triclinic CdBiSb in P-1 by r2SCAN+rVV10 → reflectance (450 nm) 65 %, reflectance (550 nm) 66 %, reflectance (633 nm) 66 %, reflectance (650 nm) 66 %
tetragonal YAlGe in I4/mmm by r²SCAN → reflectance (450 nm) 49 %, reflectance (550 nm) 49 %, reflectance (633 nm) 52 %, reflectance (650 nm) 53 %